Simulation summary

neodymium manganese silicide NdMn2Si2 [I4/mmm], uniaxial [110] strain of +1.5% by DFT-PBEsol -> mean transverse strain -0.311 %
tantalum tungsten carbide Ta3WC4 [R-3m], uniaxial [0001] strain of -2% by DFT-PBEsol -> mean transverse strain 0.601 %